BaSrCa2Sb2O (#107), (100) slab, 12.0 Å thick by LDA -> calculated band-gap energy 0.0 eV
In3GaP3Sb (#38), (010) slab, 12.5 Å thick by HISS -> calculated band-gap energy 1.0 eV